[DFT-r2SCAN] Ag at the Σ9 (221)[1-10] symmetric tilt grain boundary in fcc Cu, substituting for Cu 3.4 Å from the boundary plane, one solute atom per 0.77 nm² (remark: this method missed its lab check): segregation energy from a substitutional site in bulk Cu (negative if bound) = -0.06 eV